Formula & Space group & System & Functional & Remark & Result \\
\hline
monoclinic ordered Hf0.375Ti0.625Si & Pm & - & OFR2 & - & density of states within about 0.4 eV of the Fermi energy 0.368 states/eV per atom \\
Ag3CuAl3 & I4mm & (110) surface, 8.4 Å film & vdW-DF-cx & doubtful: the k-mesh, or the interpolation on it, may be too coarse & electron work function 4.31 eV \\